Relaxed structures from a DFT study of these cases:
- C on O's site with added H near the interface of amorphous Al2O3 on amorphous InGaZnO4
- C on O's site near the interface of amorphous Al2O3 on amorphous InGaZnO4

They can include metastable forms and reference structures, such as a clean host or a free molecule. Learned potentials proposed many of the starting structures, and made any amorphous part.

A periodic cell (Al52CGa20HIn20O157Zn20, net moment 1 μB), relaxed in r2SCAN:
271
Lattice="11 0 0 0 11 0 0 0 25.6374" pbc="T T T"
O 7.577 9.475 0.198
O 0.294 9.9 0.204
Ga 8.329 3.787 0.294
In 2.577 3.925 0.506
Zn 6.961 0.264 0.58
Zn 3.544 0.592 0.654
O 5.714 7.199 0.665
Ga 5.698 5.293 1.044
In 3.575 7.494 1.032
In 9.421 9.057 1.009
O 5.82 3.222 1.133
O 8.993 5.35 1.117
O 1.402 7.715 1.129
In 10.986 6.131 1.24
O 3.845 5.382 1.286
O 9.111 2.657 1.544
O 3.341 9.831 1.499
Zn 0.012 2.865 1.621
O 0.456 0.942 1.697
O 3.066 2.191 1.699
Zn 1.478 9.632 1.812
O 0.991 4.409 2.194
O 5.843 0.284 2.253
O 8.864 10.568 2.409
Ga 5.821 2.114 2.53
O 9.692 7.591 2.551
O 6.38 5.532 2.818
Ga 10.44 0.248 3.031
Zn 8.511 5.818 2.992
O 4.239 7.75 3.051
In 4.385 9.9 3.299
Ga 2.871 2.004 3.515
Zn 8.889 2.868 3.455
O 0.501 9.726 3.545
O 7.217 2.023 3.728
O 0.991 6.662 3.681
O 4.639 2.654 3.867
Zn 4.94 4.677 3.938
Ga 1.368 4.808 3.987
Ga 10.777 8.005 4.013
In 7.426 10.892 4.012
In 6.101 7.297 4.115
O 3.08 0.3 4.19
O 9.491 4.513 4.181
Zn 2.811 7.143 4.181
O 6.104 9.347 4.274
O 10.145 1.434 4.382
O 1.63 2.926 4.487
O 3.188 5.221 4.541
O 8.022 6.794 4.854
Zn 1.754 10.221 5.085
O 6.373 4.172 5.316
O 2.847 8.666 5.36
O 8.725 9.96 5.419
Ga 5.76 2.389 5.492
Zn 0.014 3.052 5.78
O 6.692 0.848 5.893
In 8.362 4.803 5.927
O 0.849 4.893 5.883
O 5.295 6.769 5.95
O 10.708 8.123 5.866
In 9.664 0.588 6.254
H 4.189 10.741 6.394
In 2.66 4.029 6.54
In 8.628 8.088 6.465
O 9.242 2.774 6.584
O 0.715 10.749 6.695
C 4.328 2.773 6.785
Zn 0.205 6.406 6.81
Zn 5.581 5.089 6.931
In 3.735 7.631 6.955
O 4.546 10.152 7.072
O 9.337 6.175 7.338
O 1.083 2.731 7.531
Ga 0.724 9.088 7.629
In 6.654 10.695 7.599
O 1.629 7.448 7.696
O 7.229 4.469 7.823
O 7.216 8.694 7.84
O 3.849 5.488 7.866
Zn 1.627 0.943 8.04
O 8.691 0.459 8.08
In 8.087 2.563 8.392
Ga 4.554 2.314 8.616
O 10.182 9.008 8.665
O 6.265 1.639 8.762
O 4.203 8.22 8.905
Ga 3.95 10.093 8.889
Zn 8.358 5.525 9.008
O 1.995 9.724 9.035
O 3.361 0.911 9.091
In 0.277 3.142 9.508
O 9.305 3.738 9.63
Zn 2.23 7.739 9.646
O 5.748 10.249 9.591
O 0.39 1.006 9.705
Ga 4.366 5.34 9.653
In 6.315 8.128 9.666
In 9.664 10.864 9.877
O 6.002 6.092 10.001
O 4.496 3.488 10.093
O 1.923 4.139 10.085
O 8.412 7.033 10.216
Ga 10.042 7.881 10.18
O 0.583 6.984 10.482
Zn 2.032 0.039 10.637
Zn 6.378 0.856 10.598
O 8.267 1.251 10.604
O 3.293 6.452 10.765
Ga 3.059 3.118 11.246
O 9.857 9.367 11.317
In 1.404 5.488 11.703
O 2.254 1.586 11.769
In 9.05 2.72 11.819
Zn 7.491 6.182 11.847
O 5.667 8.634 11.761
O 3.021 9.738 11.762
O 10.928 3.703 11.984
Ga 4.391 7.288 12.006
O 5.295 1.177 12.139
O 8.118 4.484 12.412
Zn 4.812 10.315 12.447
O 3.035 4.357 12.567
O 10.205 1.173 12.853
O 5.762 6.39 12.902
Ga 1.026 1.355 13.122
O 8.226 7.759 13.12
Ga 9.71 8.898 13.099
Ga 2.193 9.145 13.327
O 3.242 7.491 13.414
O 0.493 8.255 13.442
Ga 5.959 1.961 13.641
Zn 4.501 4.933 13.559
O 0.558 5.576 13.63
O 7.82 2.139 13.734
Ga 6.504 8.177 13.662
Al 10.931 3.971 13.774
O 5.905 3.742 14.011
O 6.102 10.017 14.024
O 1.467 10.8 13.967
Al 7.731 4.074 14.088
O 1.04 2.73 14.307
O 9.47 9.907 14.592
Al 0.598 6.955 14.654
In 9.319 1.01 14.81
O 9.466 3.864 14.794
O 7.438 5.567 15.093
O 3.07 9.254 15.1
O 5.297 1.399 15.314
Al 3.634 7.546 15.329
O 4.117 5.731 15.374
O 5.697 7.624 15.354
O 10.172 7.208 15.618
Al 6.139 10.848 15.593
O 1.967 6.766 15.687
Al 1.924 10.455 15.695
O 3.079 3.423 15.845
Al 5.811 5.758 15.908
Al 1.391 2.57 16.089
Al 2.481 5.072 16.121
Al 8.61 6.485 16.101
Al 9.812 8.958 16.061
O 7.774 0.271 16.175
O 2.231 1.04 16.29
O 10.539 1.892 16.369
Al 4.607 2.744 16.38
O 0.697 4.286 16.413
O 8.188 8.243 16.407
O 0.435 9.67 16.391
Al 9.846 3.583 16.654
O 5.731 4.108 16.775
O 5.51 9.778 16.83
Al 6.51 8.253 16.964
O 8.059 2.776 17.164
O 8.915 5.118 17.207
O 3.912 7.698 17.302
O 6.658 6.404 17.415
Al 7.279 4.28 17.621
Al 7.878 1.125 17.73
O 2.691 10.187 17.676
O 4.303 1.919 17.9
O 2.588 5.246 17.883
Al 4.158 9.337 17.855
Al 2.628 1.072 18.138
O 1.52 2.546 18.106
Al 0.948 9.583 18.105
Al 2.734 6.902 18.369
O 10.259 3.471 18.513
Al 1.113 4.332 18.477
O 1.359 7.952 18.573
O 10.164 9.078 18.577
O 6.489 0.539 18.652
O 9.313 0.797 18.713
Al 10.878 1.795 18.724
O 6.747 8.516 18.74
O 0.08 5.749 18.839
O 0.837 0.194 18.865
Al 9.444 5.023 19.216
Al 7.199 6.795 19.165
O 7.459 4.704 19.333
Al 10.674 7.424 19.277
O 8.926 6.816 19.362
Al 5.114 1.512 19.458
O 4.54 9.353 19.632
Al 9.464 10.303 19.655
Al 6.375 9.985 19.795
O 3.337 0.888 19.871
O 3.46 6.767 19.967
O 1.829 4.277 20.294
O 5.976 2.796 20.447
O 5.946 6.386 20.356
O 0.415 1.903 20.499
O 7.982 10.2 20.523
Al 0.955 0.185 20.741
Al 4.846 7.769 20.747
Al 6.147 4.615 20.772
O 2.058 9.752 20.845
O 5.557 0.353 20.877
O 9.784 4.689 20.942
Al 3.746 10.474 20.939
Al 2.932 5.466 21.026
O 0.112 7.455 20.997
O 10.423 10.36 21.093
Al 1.296 3.038 21.44
O 6.2 8.778 21.466
O 4.364 4.573 21.612
Al 6.592 1.658 21.81
Al 0.072 5.768 21.808
Al 1.666 8.161 21.766
O 3.618 8.26 22.008
Al 7.587 9.618 22.141
O 8.262 2.341 22.244
O 1.842 6.28 22.157
O 7.186 4.853 22.288
Al 8.869 4.197 22.379
O 2.685 2.456 22.459
O 0.994 0.433 22.553
O 0.472 4 22.643
O 3.857 10.937 22.744
Al 4.128 3.375 22.896
Al 10.599 10.222 22.878
O 6.97 0.099 23.007
O 9.053 9.073 23
O 5.608 2.421 23.108
O 9.786 5.931 23.08
Al 2.466 0.867 23.287
O 0.752 8.829 23.264
O 5.028 6.428 23.616
Al 4.142 7.895 23.623
Al 6.588 5.759 23.693
Al 5.331 10.814 23.724
Al 9.287 7.452 23.757
Al 8.716 1.735 23.863
O 9.992 0.529 24.187
O 9.325 3.549 24.193
O 7.583 7.163 24.183
O 5.347 9.115 24.248
Al 0.113 3.957 24.332
O 4.043 3.468 24.669
O 2.817 8.018 24.742
O 2.159 0.558 24.948
Al 5.709 2.641 24.989
Al 1.039 8.367 24.996
O 6.721 4.621 25.09
O 5.187 0.818 25.194
O 7.498 1.958 25.153
O 10.274 7.638 25.226
Al 6.557 8.219 25.186
O 0.597 2.58 25.323
O 0.992 5.158 25.25
Al 0.451 0.739 25.468

A periodic cell (Al52CGa20HIn20O157Zn20, net moment 1 μB), relaxed in r2SCAN:
271
Lattice="11 0 0 0 11 0 0 0 25.6374" pbc="T T T"
O 7.618 9.492 0.239
O 0.332 9.917 0.242
Ga 8.349 3.768 0.296
In 2.623 3.997 0.438
Zn 6.962 0.274 0.617
Zn 3.567 0.577 0.668
O 5.789 7.186 0.666
In 3.641 7.528 1.029
In 9.469 9.108 1.046
Ga 5.753 5.292 1.059
O 8.989 5.359 1.091
In 10.975 6.162 1.134
O 1.439 7.724 1.139
O 5.928 3.224 1.164
O 3.9 5.404 1.272
O 9.213 2.68 1.534
O 3.424 9.828 1.545
O 3.105 2.254 1.573
Zn 0.133 2.9 1.594
O 0.487 0.974 1.714
Zn 1.55 9.656 1.843
O 0.993 4.535 2.122
O 5.951 0.316 2.345
O 8.94 10.602 2.485
Ga 5.87 2.142 2.598
O 9.716 7.593 2.558
O 6.455 5.505 2.849
Zn 8.562 5.837 2.975
O 4.336 7.713 3.015
Ga 10.514 0.308 3.102
Ga 2.962 2.091 3.388
Zn 9.103 2.938 3.424
In 4.359 9.887 3.449
O 0.532 9.755 3.545
O 7.388 2.114 3.725
O 1.056 6.712 3.791
O 4.666 2.719 3.852
Ga 1.368 4.864 3.928
O 2.989 0.385 4.007
Zn 5.01 4.626 3.966
Ga 10.812 8.046 3.999
In 7.458 10.844 4.025
In 6.15 7.275 4.095
O 1.614 2.995 4.203
O 9.53 4.601 4.22
Zn 2.894 7.178 4.155
O 6.147 9.304 4.305
O 10.25 1.505 4.483
O 3.231 5.254 4.509
O 8.029 6.855 4.965
O 3.017 8.857 5.079
Zn 1.809 10.353 5.093
Ga 6.776 2.48 5.468
O 6.285 4.239 5.482
O 8.761 10.118 5.536
Zn 0.361 2.904 5.649
O 6.359 0.757 5.736
O 10.709 8.149 5.835
O 0.907 4.827 5.914
O 5.178 6.832 5.899
In 8.432 4.945 5.984
H 3.618 1.695 6.171
In 9.76 0.714 6.431
O 8.469 2.693 6.372
In 2.907 4.462 6.462
In 8.7 8.211 6.554
Zn 0.295 6.448 6.702
O 0.807 10.685 6.712
In 3.949 8.168 6.838
C 3.478 2.492 6.903
Zn 5.761 5.424 7.065
O 4.368 10.214 7.197
O 0.179 2.229 7.436
O 9.471 6.223 7.375
O 1.801 7.506 7.492
In 6.448 10.693 7.507
Ga 0.781 9.079 7.669
O 7.12 8.692 7.805
O 7.281 4.654 7.919
Zn 1.609 0.954 8.038
O 4.023 5.404 7.96
O 8.524 0.489 8.101
In 7.921 2.615 8.461
O 6.071 1.689 8.616
Ga 4.329 2.264 8.6
O 10.146 8.985 8.578
O 4.234 8.163 8.963
Ga 3.91 10.07 8.992
Zn 8.555 5.561 9.052
O 1.958 9.595 9.139
O 3.214 0.869 9.257
Zn 2.3 7.584 9.496
In 0.151 2.972 9.602
O 9.247 3.728 9.614
O 5.734 10.28 9.648
Ga 4.437 5.272 9.747
In 6.316 8.15 9.699
O 0.311 0.873 9.784
In 9.506 10.851 9.851
O 1.855 3.964 9.991
O 4.46 3.408 10.102
Ga 10.07 7.886 10.131
O 6.002 6.109 10.162
O 8.416 7.083 10.209
O 0.572 6.887 10.32
Zn 6.24 0.928 10.55
O 8.134 1.32 10.572
Zn 1.912 10.935 10.695
O 3.26 6.367 10.768
Ga 3.007 3.01 11.237
O 9.857 9.367 11.273
In 1.365 5.412 11.604
O 2.17 1.519 11.801
Zn 7.384 6.152 11.81
O 5.624 8.621 11.784
O 3.011 9.724 11.808
In 8.953 2.689 11.873
O 10.865 3.647 11.94
Ga 4.337 7.278 12.003
O 5.22 1.204 12.149
O 8.068 4.484 12.415
O 2.985 4.297 12.514
Zn 4.789 10.32 12.461
O 10.13 1.155 12.866
O 5.688 6.379 12.941
Ga 0.956 1.31 13.149
O 8.171 7.753 13.086
Ga 9.66 8.874 13.056
Ga 2.155 9.125 13.339
O 3.189 7.463 13.416
O 0.448 8.229 13.386
O 0.529 5.545 13.543
Zn 4.414 4.914 13.557
Ga 5.896 1.968 13.653
Al 10.893 3.948 13.74
Ga 6.454 8.163 13.658
O 7.761 2.137 13.753
O 5.851 3.749 14.014
O 6.073 10.016 14.032
O 1.39 10.761 13.997
Al 7.682 4.079 14.094
O 0.999 2.717 14.297
Al 0.571 6.914 14.582
O 9.437 9.889 14.552
In 9.27 0.992 14.826
O 9.435 3.861 14.774
O 7.404 5.559 15.099
O 3.031 9.235 15.104
O 5.264 1.395 15.331
Al 3.589 7.526 15.329
O 4.081 5.719 15.381
O 5.675 7.617 15.366
O 10.141 7.178 15.544
Al 6.108 10.842 15.601
O 1.915 6.738 15.653
Al 1.887 10.431 15.715
O 3.048 3.411 15.84
Al 5.777 5.755 15.91
Al 9.797 8.926 15.994
Al 1.361 2.556 16.082
Al 2.441 5.06 16.12
Al 8.595 6.466 16.086
O 7.747 0.257 16.184
O 2.198 1.024 16.291
O 10.509 1.883 16.357
Al 4.576 2.74 16.395
O 0.669 4.273 16.406
O 8.189 8.225 16.41
O 0.39 9.643 16.407
Al 9.828 3.576 16.647
O 5.706 4.103 16.783
O 5.489 9.765 16.837
Al 6.505 8.246 16.963
O 8.04 2.77 17.157
O 8.903 5.112 17.2
O 3.874 7.684 17.296
O 6.641 6.394 17.42
Al 7.263 4.279 17.617
Al 7.864 1.121 17.737
O 2.663 10.168 17.673
O 4.275 1.909 17.913
O 2.563 5.238 17.878
Al 4.133 9.32 17.856
Al 2.601 1.055 18.144
O 1.499 2.537 18.103
Al 0.915 9.564 18.123
Al 2.72 6.886 18.382
O 10.241 3.463 18.514
Al 1.103 4.32 18.489
O 1.346 7.934 18.586
O 10.167 9.07 18.645
O 6.474 0.534 18.654
O 9.302 0.797 18.721
Al 10.866 1.792 18.738
O 6.749 8.512 18.738
O 0.828 0.19 18.868
O 0.073 5.735 18.864
Al 9.432 5.011 19.227
Al 7.195 6.793 19.163
O 7.456 4.686 19.332
Al 10.664 7.413 19.306
O 8.919 6.801 19.371
Al 5.097 1.498 19.467
O 4.535 9.338 19.629
Al 9.462 10.312 19.678
Al 6.37 9.977 19.796
O 3.319 0.865 19.884
O 3.467 6.755 19.97
O 1.856 4.26 20.289
O 5.951 6.376 20.355
O 0.424 1.903 20.502
O 5.975 2.78 20.452
O 7.974 10.206 20.53
Al 0.965 0.184 20.746
Al 4.853 7.758 20.747
Al 6.155 4.605 20.772
O 5.55 0.337 20.881
O 2.05 9.737 20.851
O 9.777 4.687 20.954
Al 2.946 5.454 21.032
O 0.105 7.448 21.024
Al 3.745 10.447 20.956
O 10.42 10.387 21.115
Al 1.327 3.023 21.438
O 6.208 8.766 21.464
O 4.382 4.564 21.612
Al 6.607 1.636 21.805
Al 0.08 5.755 21.818
Al 1.669 8.153 21.778
O 3.632 8.275 22.008
Al 7.595 9.606 22.145
O 8.274 2.327 22.241
O 1.856 6.278 22.154
O 7.191 4.846 22.29
Al 8.866 4.177 22.383
O 2.712 2.451 22.472
O 1.016 0.44 22.556
O 0.494 3.995 22.62
O 3.875 10.925 22.765
Al 4.168 3.358 22.89
Al 10.614 10.231 22.89
O 6.993 0.093 23.008
O 9.068 9.073 23.001
O 5.632 2.385 23.115
O 9.813 5.924 23.105
Al 2.486 0.862 23.3
O 0.771 8.839 23.28
O 5.048 6.447 23.602
Al 4.18 7.923 23.622
Al 6.603 5.767 23.694
Al 5.358 10.834 23.741
Al 9.315 7.457 23.758
Al 8.737 1.721 23.861
O 10.015 0.52 24.2
O 9.344 3.537 24.18
O 7.61 7.169 24.179
Al 0.129 3.948 24.303
O 5.395 9.128 24.263
O 4.107 3.497 24.655
O 2.859 8.054 24.749
O 2.181 0.533 24.957
Al 5.754 2.658 25.006
Al 1.083 8.403 25.015
O 6.739 4.607 25.073
O 5.224 0.825 25.224
O 7.539 1.957 25.166
O 1.02 5.171 25.178
O 10.296 7.673 25.233
Al 6.612 8.232 25.202
O 0.631 2.58 25.292
Al 0.479 0.749 25.485

A periodic cell (Al52CGa20HIn20O157Zn20, charge -1), relaxed in r2SCAN:
271
Lattice="11 0 0 0 11 0 0 0 25.6374" pbc="T T T"
O 7.607 9.473 0.21
O 0.319 9.898 0.203
Ga 8.341 3.746 0.291
In 2.611 3.957 0.449
Zn 6.964 0.255 0.621
Zn 3.567 0.557 0.677
O 5.779 7.161 0.669
In 3.618 7.502 1.033
In 9.46 9.073 1.012
Ga 5.733 5.263 1.063
In 10.99 6.13 1.145
O 1.424 7.714 1.111
O 5.884 3.195 1.152
O 9.003 5.294 1.161
O 3.881 5.382 1.257
O 9.211 2.624 1.492
O 3.433 9.793 1.524
O 3.09 2.22 1.602
Zn 0.13 2.869 1.607
O 0.478 0.941 1.691
Zn 1.556 9.663 1.796
O 1.02 4.488 2.122
O 5.918 0.299 2.32
O 8.905 10.57 2.428
O 9.734 7.538 2.5
Ga 5.781 2.116 2.589
O 6.44 5.445 2.844
Zn 8.57 5.808 3.025
O 4.318 7.677 3.011
Ga 10.479 0.268 3.06
Ga 2.888 2.049 3.427
Zn 9.014 2.891 3.357
In 4.352 9.853 3.448
O 0.508 9.711 3.47
O 7.305 2.127 3.707
O 1.139 6.68 3.698
O 4.604 2.672 3.872
Ga 1.477 4.845 3.928
Ga 10.853 7.972 3.913
O 2.922 0.316 3.965
Zn 5.024 4.571 3.984
In 7.448 10.84 3.998
In 6.135 7.234 4.076
Zn 2.955 7.131 4.249
O 6.178 9.262 4.207
O 1.56 2.975 4.259
O 9.602 4.439 4.325
O 10.147 1.466 4.401
O 3.281 5.205 4.556
O 8.054 6.751 4.851
Zn 1.751 10.208 5.025
O 3.072 8.835 5.109
Ga 6.731 2.444 5.486
Zn 10.955 3.219 5.452
O 6.245 4.211 5.518
O 8.741 10.108 5.509
O 6.349 0.704 5.699
O 10.702 8.101 5.707
O 0.985 4.911 5.933
O 5.198 6.856 5.902
In 8.388 4.924 6.019
H 4.005 1.873 6.239
In 9.739 0.716 6.388
O 8.409 2.681 6.366
In 2.924 4.326 6.521
In 8.75 8.176 6.472
O 0.781 10.699 6.632
Zn 0.381 6.544 6.72
In 3.983 8.174 6.915
C 3.385 2.334 7.014
Zn 1.78 1.306 7.085
Zn 5.743 5.434 7.088
O 0.044 2.304 7.197
O 9.518 6.221 7.326
O 4.455 10.204 7.268
O 1.807 7.66 7.539
In 6.557 10.651 7.489
O 7.154 8.586 7.691
Ga 0.889 9.282 7.85
O 7.302 4.694 7.929
O 3.995 5.484 7.95
O 8.562 0.487 8.091
O 6.11 1.7 8.547
In 7.936 2.624 8.492
O 10.208 9.041 8.605
Ga 4.334 2.186 8.658
Zn 8.654 5.566 9.025
O 4.316 8.185 9.046
Ga 4.102 10.085 9.089
O 2.096 9.676 9.209
In 0.234 2.893 9.29
O 9.361 3.743 9.55
Zn 2.336 7.653 9.56
O 6.07 10.208 9.612
Ga 4.44 5.304 9.739
In 6.445 8.113 9.68
O 3.763 0.783 9.754
O 0.292 0.895 9.78
In 9.495 10.911 9.894
O 1.825 3.939 9.957
O 4.469 3.455 10.092
Ga 10.096 7.929 10.137
O 6.032 6.101 10.159
O 8.459 7.082 10.19
O 0.594 6.93 10.351
Zn 6.199 0.936 10.516
O 8.118 1.423 10.543
Zn 2.006 0.076 10.602
O 3.26 6.378 10.777
Ga 3.019 3.018 11.207
O 9.809 9.387 11.286
In 1.318 5.371 11.585
O 2.165 1.562 11.825
In 9.037 2.755 11.815
Zn 7.353 6.139 11.802
O 5.627 8.642 11.802
O 3.025 9.754 11.833
O 10.876 3.723 12.032
Ga 4.319 7.322 12.004
O 5.293 1.205 12.189
O 8.076 4.497 12.41
O 2.973 4.301 12.491
Zn 4.786 10.353 12.477
O 10.116 1.167 12.847
O 5.667 6.39 12.933
Ga 0.936 1.337 13.132
O 8.168 7.745 13.098
Ga 9.647 8.88 13.062
Ga 2.152 9.163 13.331
O 3.182 7.489 13.436
O 0.443 8.262 13.398
Zn 4.408 4.917 13.522
O 0.618 5.569 13.602
Ga 6.445 8.182 13.636
Ga 5.939 1.989 13.674
O 7.796 2.183 13.792
Al 10.922 3.999 13.805
O 5.857 3.774 14.022
O 1.368 10.79 14.003
Al 7.7 4.089 14.09
O 6.088 10.024 14.053
O 0.977 2.709 14.33
Al 0.603 6.959 14.599
O 9.423 9.9 14.558
In 9.28 1.006 14.815
O 9.448 3.923 14.812
O 7.405 5.565 15.106
O 3.023 9.26 15.12
O 5.283 1.409 15.349
Al 3.59 7.546 15.321
O 4.068 5.726 15.366
O 5.668 7.62 15.363
O 10.154 7.198 15.547
Al 6.121 10.852 15.611
O 1.921 6.776 15.705
Al 1.867 10.45 15.702
O 3.041 3.417 15.852
Al 5.766 5.756 15.888
Al 9.786 8.939 15.997
Al 1.358 2.562 16.097
Al 2.446 5.075 16.117
Al 8.614 6.469 16.065
O 7.76 0.27 16.195
O 2.192 1.028 16.308
O 10.496 1.893 16.383
Al 4.574 2.747 16.395
O 0.671 4.283 16.427
O 8.185 8.216 16.418
O 0.381 9.66 16.413
Al 9.815 3.59 16.658
O 5.691 4.113 16.782
O 5.496 9.773 16.845
Al 6.494 8.238 16.958
O 8.03 2.798 17.172
O 8.901 5.138 17.217
O 3.886 7.694 17.303
O 6.616 6.387 17.428
Al 7.246 4.315 17.61
Al 7.864 1.143 17.737
O 2.661 10.178 17.7
O 4.27 1.917 17.917
O 2.566 5.243 17.882
Al 4.133 9.332 17.851
Al 2.599 1.061 18.149
O 1.495 2.541 18.115
Al 0.914 9.572 18.122
Al 2.714 6.897 18.367
O 10.237 3.473 18.52
Al 1.095 4.33 18.475
O 1.34 7.943 18.59
O 10.16 9.077 18.645
O 6.474 0.545 18.655
O 9.292 0.812 18.733
Al 10.858 1.799 18.733
O 6.741 8.511 18.738
O 0.813 0.192 18.876
O 0.068 5.745 18.866
Al 9.425 5.021 19.221
Al 7.187 6.793 19.162
O 7.446 4.698 19.334
Al 10.656 7.422 19.304
O 8.911 6.81 19.387
Al 5.096 1.507 19.464
O 4.533 9.348 19.631
Al 9.458 10.32 19.675
Al 6.367 9.982 19.786
O 3.314 0.879 19.892
O 3.458 6.762 19.962
O 1.845 4.264 20.287
O 5.944 6.381 20.363
O 0.414 1.901 20.506
O 5.971 2.786 20.453
O 7.969 10.204 20.526
Al 0.957 0.184 20.748
Al 4.845 7.764 20.739
Al 6.151 4.609 20.77
O 5.547 0.343 20.878
O 9.772 4.68 20.946
O 2.049 9.74 20.853
Al 3.741 10.457 20.948
Al 2.94 5.457 21.019
O 0.101 7.447 21.023
O 10.413 10.384 21.116
Al 1.322 3.023 21.432
O 6.198 8.769 21.466
O 4.372 4.563 21.607
Al 6.598 1.637 21.802
Al 0.075 5.748 21.806
Al 1.668 8.148 21.771
O 3.625 8.257 22.007
O 1.849 6.27 22.148
Al 7.589 9.603 22.139
O 8.267 2.322 22.236
O 7.186 4.838 22.291
Al 8.865 4.176 22.378
O 2.705 2.445 22.467
O 1.012 0.431 22.561
O 0.484 3.987 22.618
O 3.872 10.919 22.758
Al 4.158 3.357 22.886
Al 10.609 10.219 22.887
O 6.986 0.087 23.007
O 9.06 9.062 22.994
O 5.625 2.388 23.11
O 9.798 5.911 23.088
Al 2.485 0.856 23.299
O 0.765 8.826 23.268
O 5.042 6.421 23.61
Al 4.171 7.895 23.618
Al 6.598 5.747 23.701
Al 9.302 7.442 23.743
Al 5.351 10.807 23.737
Al 8.722 1.71 23.854
O 10.003 0.512 24.188
O 9.337 3.527 24.179
O 7.603 7.15 24.179
Al 0.124 3.93 24.301
O 5.382 9.103 24.256
O 4.09 3.475 24.652
O 2.849 8.025 24.738
O 2.183 0.524 24.956
Al 5.735 2.63 25.001
Al 1.072 8.373 24.998
O 6.743 4.595 25.084
O 5.213 0.803 25.212
O 7.523 1.942 25.156
O 1.011 5.152 25.177
O 10.287 7.638 25.214
Al 6.594 8.207 25.2
O 0.629 2.564 25.287
Al 0.473 0.732 25.468
